Compound; Space group; Case; Method; Result
orthorhombic FeNiB2; Amm2; -; DFT (PBE); total magnetic moment per atom 0.25 μ_B/atom
monoclinic CrMnV2O8; C2/m; -1% equibiaxial strain in (001); DFT-LDA; V/N 10.9 Å^3/atom
rhombohedral GaAl7P8; R3m; -; DFT-LDA; orientationally averaged effective hole mass (harmonic average) 0.422 m0
layered LiTiO2; R-3m; -; DFT-LDA; "mean density of states in a window of roughly ±0.2 eV centred on EF 0.397 states/eV per atom; mean magnitude of the group velocity on the Fermi surface 3.858 10⁵ m/s"